Computed values

Compound & Space group & Functional & ρ$_{calc}$ [g/cm^3] \\
\hline
Cr$_{2}$NiS$_{4}$ & C2/m, no. 12 & r²SCAN & 4.23 \\